Simulation summary

[r2SCAN+rVV10] FeBr2 (iron(II) bromide), sheet, two monolayers stacked with a 180° twist, bromine above bromine: WF = 5.25 eV
[optB86b-vdW] TaS2, sheet, two layers, turned 180°, S over S: WF = 6.09 eV
[rSCAN] C (carbon), sheet (remark: doubtful): WF = 4.37 eV
[DFT (LDA)] HfSTe, sheet, two layers, turned 180°, S over Hf (remark: doubtful): WF = 4.90 eV